{"compound": "TaMnIrRh", "space_group": "#119", "method": "r²SCAN", "remark": "doubtful: it relaxed to a cell whose proportions differ from the given one's by over 8%", "bulk modulus [GPa]": 235}
{"compound": "Al3Sc2In2N7", "space_group": "#139", "system": "+1.5% biaxial strain in the (001) plane", "method": "GGA-PBEsol", "calculated band gap [eV]": 0.6}
{"compound": "ScPt6Zn", "space_group": "#123", "method": "HSEsol", "volume [Å³/atom]": 15}
{"compound": "CsGeS3", "space_group": "#2", "method": "LDA", "remark": "doubtful: it includes the strain energy of another functional's geometry", "formation energy [eV/atom]": -0.9}